1. amorphous Al2O3 with 7.2 OH per nm², surface O atom (bonded to Al, and to Hf of the adsorbate; level with the adsorbate-free surface's top heavy atom) beside reacted Hf(NEt2)4 (turned into C16H41HfN4 (with H from the slab, on O)), coverage 0.45 per nm²: r2SCAN+rVV10 (remark: one small patch, and a learned potential made the glass; the surface is metastable, as it has a lower form; other products may be lower) bond length O-Al 1.72 Å, bond length O-Hf (to the adsorbate) 1.93 Å